Calculated properties

ordered MoS₀.₅Te₀.₇₅Se₀.₇₅ in Pm; rVV10; average electron effective mass: 0.65 m0
Ba₂CN₂I₂ in C2/m; r2SCAN meta-GGA (remark: doubtful); average electron effective mass: 0.89 m0